Calculated properties

We ran DFT (r2SCAN) on GaAlN2 in #26 and found that its crystallographic density D_x is 4.76 g cm⁻³ and its energy of cohesion is 5.14 eV/atom.
When KNaSe3 in #36 (start: r²SCAN) is calculated with GW (G₀W₀@r²SCAN), the calculated E_g is 2.0 eV.
When CuC6N2H16Br4 in P-1 is calculated with hybrid DFT (HSE06), the calculated E_g is 2.2 eV.
When Ti3CuO(001) surface in #63 is calculated with DFT (r2SCAN), the surface formation energy is 2.2 J/m2.